SiO2 layer on the (001) surface of silicon, Si atom (bonded to 1 F at 1.59 Å, 1 O at 1.64 Å and 2 Si at 2.33 to 2.37 Å; bonded to the added F; 0.8 Å into the Si from the interface) at a regular Si-Si bond with added 2 F (charge 0; 1.1 Å into the amorphous SiO2 from the interface) in a stack by PBEsol ΔSCF on HSE06 geometries (remark: atoms' shifts narrowly missed their lab check; one small model of the interface; atoms move off their sites; the frozen core made Si's shifts 12% too large in test molecules) -> Si 2p XPS chemical shift from the mean binding energy inside the defect-free silicon 1.79 eV, initial-state component of the Si 2p binding-energy shift, referenced to the average peak position inside the pristine silicon 1.10 eV, Si 2p BE shift due to core-hole screening, relative to the mean line inside the Si in the absence of the defect 0.69 eV